First-principles data

Calculations on F added to a threefold-coordinated C atom (bonded to three Si) near the 4H-SiC(11-20)–SiO₂ interface (site 0.9 Å into 4H-SiC from slab interface 2) with HISS (remark: one site in one model; the site was built around H, so may be tight; a lower structure may be missing; not checked against measurements) yield a passivation energy (negative if exothermic) relative to molecular F₂, for EF at the 4H-SiC mid-gap of -2.36 eV and a HF-based passivation reaction energy with 1/2 H₂ by-product (negative if exothermic), Fermi energy at mid-gap of 4H-SiC of 0.68 eV. With r2SCAN, we obtain for a regular Si-Si bond with added 2 F near the interface of SiO2 on relaxed Si0.25Ge0.75(001) (located in Si₀.₂₅Ge₀.₇₅, interface 2 at a distance of 0.7 Å) (remark: one site in one model; not checked against measurements) a passivation reaction energy relative to F₂ molecules, with the Fermi level at Si₀.₂₅Ge₀.₇₅ midgap (negative if exothermic) of -8.00 eV and a passivation reaction energy (negative if exothermic) from 2 HF, releasing H2 (Fermi level at mid-gap of Si0.25Ge0.75) of -2.36 eV.